Crystal	Case	Method	Length of the newly formed Si–O bond in the product [Å]	Length of the newly formed H–O bond in the product [Å]
(101)-oriented alpha-cristobalite SiO₂ with a silanol number of 4.9 OH/nm2 (all single silanols)	reaction O-SiH3* + glycol → O-SiH2(OCH2CH2OH)* + H2 (co-reactant's ligand exchange; following O-H* + SiH3(NiPr2) → O-SiH3* + HNiPr2; the grafted Si is bonded to one O of the surface), cell area 1.63 nm²	r2SCAN+rVV10	1.65	0.98